Simulation summary

With SevenNet-0 (machine-learned potential), we obtain for RhCu2Ga [P4/mmm] (+3% uniaxial strain along [110]) a strain energy of 4.354 meV/atom and a stress along the uniaxial loading direction (positive for tension) of 3.362 GPa.
With MACE-MPA-0 (machine-learned potential), we obtain for Cu₄Ti₃ [I4/mmm] (+0.5% uniaxial strain along [001]) a strain energy of 0.139 meV/atom and a stress along the uniaxial loading direction (positive for tension) of 0.619 GPa.
With OFR2, we obtain for rutile tin dioxide (+0.75% biaxial strain in the (100) plane) a strain energy of 1.098 meV/atom and a mean in-plane stress σ∥ (positive = tensile) of 1.898 GPa.
Calculations on ZnMg₂O₃ [I4/mmm] (-0.8% uniaxial strain along [001]) with DFT-r2SCAN yield a strain energy of 0.494 meV/atom and a stress along the uniaxial loading direction (positive for tension) of -1.986 GPa.